underdense amorphous InGaZnO₄ of density 5.53 g/cm³, Ga atom (neighbours O at 1.82, 1.84, 1.85 and 1.86 Å; nearest metal Zn at 2.72 Å), quenched structure 2, no defects
functional: r²SCAN
remark: not checked against measurements; a learned potential made the glass
initial-state Ga 1s core-level shift (CLS) from the mean Ga binding energy in the defect-free film: 0.00 eV

amorphous indium-gallium oxide (1:5 In:Ga), Ga atom (bonded to 4 O; 3.11 Å from the defect) at interstitial H (charge -1; as H on metal; nearest metals Ga at 1.6 Å, Ga at 2.6 Å, Ga at 3.1 Å, Ga at 3.2 Å and Ga at 3.3 Å)
functional: r²SCAN
remark: not checked against measurements; a learned potential made the glass; usually not the lowest form at this charge; without the cell's charged background, about 0.2 eV higher per unit of positive charge; with the core hole its sign may differ
initial-state Ga 1s core-level shift (CLS) from the mean Ga binding energy in the defect-free film: 0.05 eV
initial-state Ga 1s core-level binding energy shift relative to the same atom in the defect-free structure: -0.20 eV

amorphous-phase Ga₂O₃, Ga atom (bonded to 5 O; 3.36 Å from the defect) at interstitial H (charge -1; as H on metal; nearest metals Ga at 1.5 Å, Ga at 2.7 Å, Ga at 2.9 Å, Ga at 3.1 Å and Ga at 3.4 Å)
functional: r²SCAN
remark: not checked against measurements; a learned potential made the glass; usually not the lowest form at this charge; without the cell's charged background, about 0.2 eV higher per unit of positive charge; with the core hole its sign may differ
initial-state Ga 1s core-level shift (CLS) from the mean Ga binding energy in the defect-free film: -0.06 eV
initial-state Ga 1s core-level binding energy shift relative to the same atom in the defect-free structure: 0.04 eV

amorphous indium-gallium oxide (3:1 In:Ga), Ga atom (bonded to 4 O; 3.84 Å from the defect) at an O vacancy holding one H (charge +1; as H on metal; the missing O was bonded to 4 In; nearest metals In at 2.1 Å, In at 2.2 Å, In at 2.3 Å, In at 3.0 Å and Ga at 3.3 Å)
functional: r²SCAN
remark: not checked against measurements; a learned potential made the glass; without the cell's charged background, about 0.2 eV higher per unit of positive charge; with the core hole its sign may differ
initial-state Ga 1s core-level shift (CLS) from the mean Ga binding energy in the defect-free film: 0.09 eV
initial-state Ga 1s core-level binding energy shift relative to the same atom in the defect-free structure: 0.07 eV

amorphous gallium-zinc oxide (1:5 Ga:Zn), Ga atom (neighbours O at 1.81, 1.84 and 1.91 Å; H at 1.59 Å; nearest metal Zn at 2.87 Å; 1.59 Å from the defect) at an O vacancy holding two H (charge 0; as two H on metals; the missing O was bonded to 2 Ga and 1 Zn; nearest metals Ga at 1.7 Å, Zn at 1.9 Å, Ga at 2.9 Å, Zn at 3.4 Å and Zn at 3.6 Å)
functional: r²SCAN
remark: not checked against measurements; a learned potential made the glass; includes a lasting rearrangement of the glass; with the core hole its sign may differ
initial-state Ga 1s core-level shift (CLS) from the mean Ga binding energy in the defect-free film: 0.23 eV
initial-state Ga 1s core-level binding energy shift relative to the same atom in the defect-free structure: 0.23 eV